Computed values

PET-OMat-S (machine-learned potential) run on SnCdAsSb [#160], uniaxial strain ε = +3% along [0001] finished: average volume per atom = 34 Å^3/atom
r²SCAN+SOC run on Al₂Ga₂SrBa [#99] finished: average volume per atom = 26 Å^3/atom
PBEsol run on Re₄S₄Te₃Se [#160], (0001) biaxial strain, ε = +0.5% finished: average volume per atom = 21 Å^3/atom
HISS+SOC run on Sn₃Pb₃S₂Se₄ [#164] finished: average volume per atom = 27 Å^3/atom